DFT results

Calculations on ZrNbW4Cr2N4 [I4mm, no. 107] (+1.2% [001] uniaxial strain) with r2SCAN meta-GGA (remark: doubtful) yield an energy relative to the unstrained cell of 2.161 meV/atom.
Calculations on BiAs2InSe2Te4 [Pm, no. 6] (+3% (001) biaxial strain) with rev-vdW-DF2 yield an energy relative to the unstrained cell of 9.716 meV/atom and a mean in-plane stress, positive in tension of 1.714 GPa.
With PET-MAD-S 1.6 (machine-learned potential), we obtain for cadmium diphosphide (CdP2) [Pna2_1, no. 33] (under biaxial strain of +2% in the (100) plane, other dimensions fixed) an energy relative to the unstrained cell of 7.334 meV/atom and a mean in-plane stress, positive in tension of 2.392 GPa.
With PET-OMat-S (machine-learned potential), we obtain for Pd2Cu2Sn [C2/m, no. 12] (under biaxial strain of +3% in the (001) plane, other dimensions fixed) an energy relative to the unstrained cell of 23.14 meV/atom and a mean in-plane stress, positive in tension of 7.518 GPa.
With GFN1-xTB (tight binding), we obtain for Sn2Ge13Si [P3m1] (+3.6% shear strain between [0001] and [11-20]) an energy relative to the unstrained cell of 2.479 meV/atom and a shear stress of 0.874 GPa.
Calculations on β-copper gallium oxide (-2.4% [001] uniaxial strain) with PET-OMat-S (machine-learned potential) yield an energy relative to the unstrained cell of 2.949 meV/atom and a uniaxial stress, positive in tension of -3.117 GPa.
Calculations on 2H beta-CuCNS (-4.5% [11-20] uniaxial strain) with CHGNet 0.3.0+D3(BJ) (machine-learned potential) yield an energy relative to the unstrained cell of -7.983 meV/atom and a uniaxial stress, positive in tension of -0.021 GPa.
Calculations on Cr5NiTe8 [P2/m] (-1% biaxial strain in the (001) plane) with MACE-MPA-0 (machine-learned potential) yield an energy relative to the unstrained cell of 1.216 meV/atom and a mean in-plane stress, positive in tension of -0.818 GPa.